When SiHF3(a) → SiHF2(a) + F(a) on the Si-terminated (10-12) face of TaSi2 is calculated with rev-vdW-DF2 (remark: this method missed its lab check; a lower path, on which other bonds change too, may exist), the ETS − EIS, with the adsorbed reactant as initial state is 0.84 eV and the transition-state energy referenced to the vapor-phase reactant is 0.60 eV.

When tetragonal Zr-Ga compound ZrGa in I4_1/amd (r2SCAN structure) is calculated with LAK + Boltzmann transport with a constant relaxation time (remark: the same calculation in r2SCAN missed its lab check on Hall coefficients for a constant mean free path; the mean Hall coefficient's sign depends on the scattering that is assumed; so anisotropic that a polycrystal's value can lie far from the mean), the ordinary RH (B ∥ a, B → 0, 295 K) is 0.775 ×10⁻¹⁰ m³/C, the ordinary Hall coefficient R0 in the low-field limit (T = 295 K, H ∥ c, negative for electrons) is 0.830 ×10⁻¹⁰ m³/C and the orientationally averaged weak-field ordinary Hall coefficient at 295 K is 0.793 ×10⁻¹⁰ m³/C.

We ran ωB97M-V//ωB97X-D3(BJ) on the reaction Co(NH2)2(g) + e⁻ → Co(NH2)(g) + NH2⁻(g) (remark: not checked against measurements; spin-contaminated) and found that its thermochemical threshold Eth(0 K) is 2.79 eV.

We ran r2SCAN with a full core hole on an O atom (neighbours Ga at 1.83 Å (which has 5 O), Zn at 1.90 Å (4 O), In at 2.12 Å (6 O)) in non-crystalline In–Ga–Zn oxide with [In]:[Ga]:[Zn] = 3:1:2 (defect-free, quenched sample 4, 1 eV broadening, energy scale calibrated to ZnO's measured peak) (remark: not checked against measurements; a learned potential made the glass) and found that its O K-edge absorption cross section at the 1st of 3 peaks is 1.42 Mb, its O K-edge absorption cross section at the 2nd of 3 peaks is 0.70 Mb and its O K-edge NEXAFS cross section at the 3rd of 3 maxima is 0.49 Mb.

We ran ωB97X-D3(BJ) on gaseous AlHCl2 (name: dichlorohydridoaluminium) and found that its mode 1 harmonic frequency (6 modes sorted low to high) is 163 cm^-1, its mode 2 harmonic frequency (6 modes sorted low to high) is 464 cm^-1, its mode 3 harmonic frequency (6 modes sorted low to high) is 493 cm^-1, its mode 4 harmonic frequency (6 modes sorted low to high) is 594 cm^-1, its mode 5 harmonic frequency (6 modes sorted low to high) is 670 cm^-1 and its mode 6 harmonic frequency (6 modes sorted low to high) is 2040 cm^-1.

When the point defect As_Hf in orthorhombic hafnium oxide HfO2 in Pca2_1 is calculated with HSE (remark: this method missed its lab check), the q_max (stable charge states) is 1 e and the lowest stable charge state is -1 e.

We ran r2SCAN+rVV10 on the reaction Ru(tmm)(CO)3 → C7H5O3Ru* + H* (by C-H scission; Ru(tmm)(CO)3 = tricarbonyl(trimethylenemethane)ruthenium) at a full inhibitor layer of bis(dimethylamino)dimethylsilane (bound by SiMe2(NMe2)2 → SiC6H17N2* + ½ H2; 2.0 per nm²) on clean Mo(110) (1.54 nm² cell) (remark: not checked against measurements; an unconfirmed saddle; the inhibitors move aside, over an unknown barrier) and found that its ETS relative to the separated reactants is -0.54 eV and its transition-state destabilization by the inhibitor (positive if raised), inhibited minus uninhibited surface at their respective best sites is 4.65 eV.

When Si–O scission by OH⁻(aq) at the SiF2-O linkage of the ring cluster SiF2O(SiH2O) representing strained SiO2 (3 further explicit waters, etchant at 1 mol/L, associative path) is calculated with ωB97M-V/SMD//B3LYP-D4 (remark: this method missed its lab check; no saddle was found, so a constrained structure stands in for it), the electronic energy of the first saddle point (Si–O bond making with H transfer) relative to the separated-reactant asymptote is -19.8 kJ mol⁻¹.

When gaseous PI2 (name: phosphorus diiodide) is calculated with binary-encounter-Bethe (BEB) theory on Hartree-Fock orbitals with an ωB97M-V threshold (remark: not checked against measurements), the maximum total electron-impact ionization cross section is 14.0 Å² and the electron ionization (EI) cross-section peak energy is 54 eV.

We ran r²SCAN on an In atom (with a share of the trapped electrons; neighbours O at 2.07, 2.09, 2.09 and 2.31 Å; nearest metal Ga at 2.79 Å; 1.86 Å from the defect) at an O vacancy (charge 0; the missing O was bonded to 3 In and 1 Ga; nearest metals Ga at 1.6 Å, In at 1.9 Å, In at 2.4 Å, In at 2.5 Å and In at 3.7 Å) in amorphous In-Ga mixed oxide with a molar In-to-Ga ratio of 3:1 (remark: a learned potential made the glass) and found that its increase in s-electron count within the atomic sphere relative to the same atom without the defect is 0.05.

When the reaction O-Hf(OMe)3* + H2O → O-Hf(OH)(OMe)2* + MeOH (co-reactant's ligand exchange; following O-H* + Hf(OMe)4 → O-Hf(OMe)3* + MeOH; the grafted Hf is bonded to one O and one OH of the surface) on α-cristobalite SiO2(101) with 4.9 single silanols per nm² (1.63 nm² cell) is calculated with HSE06-D3(BJ)//r2SCAN+rVV10 (remark: r2SCAN+rVV10 missed its lab check on barriers), the Ea (relative to the adsorbed state) is 0.35 eV, the ETS relative to separated reactants is -0.46 eV, the backward barrier from the adsorbed products is 0.23 eV and the energetic span of the reaction path, desorption included (largest rise from any state to a later one) is 0.83 eV.

We ran rev-vdW-DF2//r2SCAN+rVV10 on the removal of one surface atom as RuF2(g) on Ru(0001) slab, initially bare, with F surface coverage of 23.8 atoms per square nanometre (0.76 nm² cell) (remark: not checked against measurements; a rebuilt layer, which a real surface needn't reach; an upper bound) and found that its lowest-energy removal cost among the sites examined, any ligands taken off the surface is 3.84 eV.

When an extra Ca atom in organosilicate glass (SiCOH) with CH2 as a quarter of its bridges (mean over cells' lowest sites) is calculated with DD-PBE0 on r2SCAN geometries (remark: not checked against measurements; the glass is a bond-switching model), the E(2+/0) - E_VBM is 5.19 eV.

When HF adsorbed at the bare (110) facet of RuAl (coverage 1.00 per nm², intact) is calculated with r2SCAN+rVV10 (remark: at best metastable, as a reacted form is lower in r2SCAN+rVV10), the adsorbate charge state from Bader charge analysis (net charge, electron gain negative) is -0.07 e and the work function change upon adsorption is 0.15 eV.

We ran HSE06 on r2SCAN geometries on interstitial Cu in a-SiCN:H with 39 at.% H (mean over cells' lowest sites) (remark: not checked against measurements; the glass is a bond-switching model) and found that its E(+/-) - E_VBM is 2.47 eV.

We ran ωB97M-V//ωB97X-D3(BJ) on the gas-phase reaction RuO4 + cyclo[NHSiH2NHSiH2] → RuO3(cyclo[NSiH2NHSiH2])(OH) (second reactant: a molecular model of a silazane ring of two Si; surface modeled: silicon nitride) (remark: not checked against measurements; a structure keeps a stray imaginary mode; spin-contaminated) and found that its 298 K activation enthalpy for the singlet channel measured from the separated-reactant asymptote is 138.4 kJ mol⁻¹.

When the aqueous cleavage of the Si-Ge bond of SiH3-GeH3 (a cluster model of SiGe) by water (3 further explicit waters, in pure water, direct path with no adduct) is calculated with ωB97M-V/C-PCM//B3LYP-D4 (remark: this method missed its lab check; ωB97M-V's barriers for Ge and SiGe are far above those from measured etch rates), the Gibbs free energy barrier at 25 °C (largest rise from the reactants or any preceding minimum) is 116.7 kJ mol⁻¹ and the log₁₀(k_TST/s⁻¹) per bond (pure H₂O, 25 °C) is -7.7.

We ran HSE on V_OH defect (one H inside an O vacancy) in a-In-Ga-Zn-O with In:Ga:Zn = 4:1:1 (mean over 3 sites with 3 In + 1 Zn around the site, Fermi level at the conduction band minimum, against ½O2 and ½H2) (remark: a learned potential made the glass; not checked against measurements) and found that its energy of formation for charge state +1 is 2.93 eV.

We ran B2GP-PLYP-D3(BJ)//ωB97X-D3(BJ) on the gas-phase dissociative ionization e⁻ + SeCl(SH) → Se(SH)⁺ + Cl + 2 e⁻ (remark: not checked against measurements; a ground state's spin is unsure) and found that its thermochemical threshold Eth(0 K) is 11.35 eV.

When SiH2Cl2 over fluorinated rutile TiO2(110) bearing F at 5.2 nm⁻² in terminal and 5.2 nm⁻² in bridging sites (coverage 0.87 per nm², intact) is calculated with rev-vdW-DF2//r2SCAN+rVV10 (remark: not checked against measurements; depends on the slab's thickness; the surface is metastable, as it has a lower form; at best metastable, as a reacted form is lower in r2SCAN+rVV10), the electronic adsorption energy ΔE_ads, exothermic negative is -0.28 eV.

When orthorhombic lithium germanide Li7Ge2 in Cmmm (r2SCAN structure, axes c < a < b) is calculated with r2SCAN + SOC, the specific Sharvin conductance, (001) plane is 0.222 ×10¹⁵ S/m², the specific Sharvin conductance, (100) plane is 0.129 ×10¹⁵ S/m², the specific Sharvin conductance, (010) plane is 0.0644 ×10¹⁵ S/m², the specific Sharvin conductance, (110) plane is 0.112 ×10¹⁵ S/m², the specific Sharvin conductance, (101) plane is 0.211 ×10¹⁵ S/m² and the specific Sharvin conductance, (011) plane is 0.214 ×10¹⁵ S/m².

We ran LAK on r2SCAN geometries on an O atom (bonded to 2 In, 1 Ga and 1 Zn; 3.74 Å from the defect) at an O vacancy holding two H (charge +2; as one H on metal and a hydroxyl; the missing O was bonded to 3 In and 1 Zn; nearest metals Zn at 1.7 Å, In at 2.2 Å, In at 2.3 Å, In at 2.5 Å and Zn at 3.0 Å) in amorphous InGaZnO4 (remark: such values missed their lab check; a learned potential made the glass) and found that its oxygen-17 quadrupolar coupling C_Q is 1.11 MHz.

When the reaction N-H* + Ta(NMe2)5 → N-Ta(NMe2)4* + HNMe2 (Ta(NMe2)5 = pentakis(dimethylamido)tantalum) on amorphous Si3N4 with 4.3 NH2 and 4.3 NH per nm² (1.16 nm² cell) is calculated with rev-vdW-DF2//r2SCAN+rVV10 (remark: r2SCAN+rVV10 missed its lab check on barriers; its edge-sharing tetrahedra may be unusually reactive; one patch of a glass that a learned potential made; the slab has a lower form), the activation energy Ea referenced to the adsorbed state is 0.65 eV and the ETS relative to the separated reactants is -0.23 eV.

When dissociative electron attachment to gas-phase IrOCl2 yielding IrCl2⁻ + O is calculated with PBE0-D3(BJ)//ωB97X-D3(BJ) (remark: not checked against measurements), the thermochemical threshold Eth(0 K) is 1.29 eV.

We ran CCSD(T)//ωB97X-D3(BJ) on the gas-phase dissociative electron attachment e⁻ + RuCl2(CO)2 → RuCl2(CO)⁻ + CO (remark: not checked against measurements) and found that its thermochemical threshold Eth(0 K) is -1.70 eV.

We ran r2SCAN+rVV10//rev-vdW-DF2 on the decomposition of chemisorbed or physisorbed AlCl2I to surface-bound AlClI and Cl on Al/Ir-terminated IrAl(110) (remark: the same calculation in rev-vdW-DF2 missed its lab check; the saddle has no imaginary mode on a rigid slab; the saddle is mainly another motion than the bond's breaking) and found that its ETS − EIS, with the adsorbed reactant as initial state is 0.42 eV and its transition-state energy referenced to the vapor-phase reactant is -2.61 eV.

We ran B2GP-PLYP-D3(BJ)//ωB97X-D3(BJ) on the gas-phase dissociative electron attachment e⁻ + CrO2(OH) → CrO2 + OH⁻ (remark: not checked against measurements; the double hybrid and the other functionals disagree; spin-contaminated) and found that its thermochemical threshold Eth(0 K) is 0.94 eV.

We ran r2SCAN-D4/SMD//B3LYP-D4 on the aqueous oxidation of the Ge-Ge bond of Ge(SiH3)2(OH)-GeH3 (a cluster model of SiGe) by HO2⁻ (3 further explicit waters, etchant at 1 mol/L, one-step oxidation) (remark: this method missed its lab check; ωB97M-V's barriers for Ge and SiGe are far above those from measured etch rates) and found that its Gibbs free energy barrier at 25 °C (largest rise from the reactants or any preceding minimum) is 36.2 kJ mol⁻¹ and its log10 of the Eyring rate constant per bond (s⁻¹) at 25 °C and 1 M etchant is 6.5.

When a vanadium substitutional on boron in h-BN is calculated with HSE, the nearest-neighbour V–N distance, charge state +2 is 1.72 Å, the off-center displacement of V (charge state +2) is 0.88 Å, the nearest-neighbour V–N distance, charge state +1 is 1.78 Å, the off-center displacement of V (charge state +1) is 1.01 Å, the nearest-neighbour V–N distance, charge state 0 is 1.85 Å and the off-center displacement of V (charge state 0) is 1.12 Å.

We ran ωB97M-V/SMD//B3LYP-D4 with 12 explicit outer waters on the [As(HPO4)(OH)2]⁻ anion in water (trigonal pyramidal, singlet, ligand bound by 1 phosphoryl O, protonated at phosphoryl O; ligand, in any protonation state: phosphate) and found that its summed IAO partial charge of the outer waters is -0.21 e.

When a (1 0 1)-oriented orthorhombic rhodium silicide Rh2Si surface in Pnma (outer planes as cut: Rh/Rh/Si/Rh at depths of 0.0/0.8/1.2/1.4 Å, axes: 5.5 × 3.9 × 7.4 Å) is calculated with rev-vdW-DF2 (remark: not checked against measurements), the surface energy (at mid-range chemical potentials) is 2.6 J m-2, the surface energy (Si-poor limit) is 2.5 J m-2 and the surface energy (Si-rich limit) is 2.7 J m-2.

We ran DLPNO-CCSD(T)/CBS//B3LYP-D4 plus ωB97M-V/SMD solvation on the cleavage of the Si-N bond in Si(OH)3-NH2 (Si3N4 cluster model) by aqueous F⁻ in the presence of NH4⁺ (3 further explicit waters, etchant at 1 mol/L, its parts already together, an alternative to the lowest path found, associative path) (remark: this method missed its lab check; ωB97M-V's Si-N barriers are far below those from measured etch rates) and found that its Gibbs free energy barrier at 25 °C (largest rise from the reactants or any preceding minimum) is 47.6 kJ mol⁻¹.